{"formula": "Fe3Al", "case": "(10-10) film, about 9 Å thick ({10-10} on the underlying hexagonal axes)", "xc": "LDA", "average DOS within approximately ±0.2 eV of the Fermi level [states/eV per atom]": 1.110, "spin polarisation in the vicinity of the Fermi level [%]": 5.75, "maximum local spin moment [μB]": 1.988}
{"formula": "GaAlBP3", "sg": "P3m1", "case": "neutral B-on-Ga antisite, 54-atom cell", "xc": "N12-SX", "calculated maximum gap around the Fermi energy [eV]": 1.830, "calculated energy gap between occupied and unoccupied states [eV]": 1.830}